Calculated properties

the asymmetric 26.5° grain boundary (7 -12 4)/(-13 -6 2) (Σ19) in fcc Cu by r2SCAN + Landauer transport (remark: this method missed its lab check; may depend on the cell's size; may not be converged) → areal resistance 0.186 fΩ m², mean electron reflection probability for incidence from the (7 -12 4) grain 17.3 %, mean electron reflection probability for incidence from the (-13 -6 2) grain 17.9 %, specific Landauer conductance (per unit area) 0.9453 ×10¹⁵ S/m²
Σ49 (9-14)[11-2] symmetric tilt grain boundary in fcc Ir by r2SCAN + Landauer transport (remark: this method missed its lab check) → areal resistance 0.626 fΩ m², average reflection probability R 56.1 %, specific Landauer conductance (per unit area) 0.8961 ×10¹⁵ S/m²